Simulation summary

An O atom (neighbours Ga at 1.84 Å (which has 3 O), Ga at 1.87 Å (5 O), In at 2.10 Å (6 O); 3.12 Å from the defect) at an O vacancy (charge +1; the missing O was bonded to 1 In and 2 Ga; nearest metals Ga at 1.8 Å, Ga at 2.0 Å, In at 2.3 Å, Ga at 3.4 Å and Zn at 3.6 Å) in amorphous In-Ga-Zn oxide (In:Ga:Zn = 2:3:1) was studied in r2SCAN (remark: not checked against measurements; a learned potential made the glass; this form is never the stable one in HSE06), where its Fermi contact coupling A_iso of ¹⁷O equals -47.3 MHz, its ¹⁷O HFC tensor principal value of least magnitude equals -38.9 MHz, its ¹⁷O HFC tensor principal value of intermediate magnitude equals -39.3 MHz and its oxygen-17 principal hyperfine parameter A of largest magnitude equals -63.7 MHz.
An O atom (neighbours Ga at 1.85 Å (which has 3 O), Ga at 1.89 Å (5 O), Ga at 1.99 Å (5 O); 5.03 Å from the defect) at an O vacancy holding two H (charge +1; as one H on metal and a hydroxyl; the missing O was bonded to 3 Ga; nearest metals Ga at 2.0 Å, Ga at 2.2 Å, Ga at 2.6 Å, Ga at 2.7 Å and Ga at 2.9 Å) in glassy Ga2O3 was studied in LAK on r2SCAN geometries (remark: not checked against measurements; a learned potential made the glass; this form is never the stable one in HSE06), where its Fermi contact coupling A_iso of ¹⁷O equals -67.2 MHz, its ¹⁷O HFC tensor principal value of least magnitude equals -57.2 MHz, its ¹⁷O HFC tensor principal value of intermediate magnitude equals -57.9 MHz and its oxygen-17 principal hyperfine parameter A of largest magnitude equals -86.5 MHz.
Within r2SCAN, an O atom (neighbours Ga at 1.94 Å (which has 4 O), Ga at 1.98 Å (4 O), Zn at 2.03 Å (4 O), In at 2.32 Å (4 O); 3.52 Å from the defect) at an O vacancy holding one H (charge 0; as H on metal; the missing O was bonded to 1 In and 2 Ga; nearest metals Ga at 1.7 Å, In at 2.3 Å, Ga at 2.5 Å, Ga at 3.5 Å and Zn at 3.6 Å) in amorphous InGaZnO4 of low density (5.53 g/cm³) (remark: not checked against measurements; a learned potential made the glass; it may ionize in a larger cell; this form is never the stable one in HSE06) is found to have a Fermi contact coupling A_iso of ¹⁷O of -105 MHz, a ¹⁷O HFC tensor principal value of least magnitude of -93.0 MHz, a ¹⁷O HFC tensor principal value of intermediate magnitude of -94.0 MHz and an oxygen-17 principal hyperfine parameter A of largest magnitude of -128 MHz.
Within HSE06 on r2SCAN geometries, an O atom (neighbours In at 2.09 Å (which has 6 O), In at 2.12 Å (4 O), In at 2.16 Å (5 O); 3.0 Å from the defect) at an O vacancy (charge +1; the missing O was bonded to 2 In and 1 Ga; nearest metals Ga at 1.8 Å, In at 2.1 Å, In at 2.4 Å, In at 2.8 Å and Ga at 3.4 Å) in amorphous In-Ga-Zn oxide (In:Ga:Zn = 2:1:1) (remark: not checked against measurements; a learned potential made the glass; this form is never the stable one in HSE06) is found to have a Fermi contact coupling A_iso of ¹⁷O of -46.5 MHz, a ¹⁷O HFC tensor principal value of least magnitude of -34.8 MHz, a ¹⁷O HFC tensor principal value of intermediate magnitude of -35.1 MHz and an oxygen-17 principal hyperfine parameter A of largest magnitude of -69.5 MHz.